We ran DFT-r2SCAN on Al$_6$BAs$_7$ (space group R3m, No. 160) and found that its lattice constant a is 3.936 Å and its lattice constant c is 67.80 Å.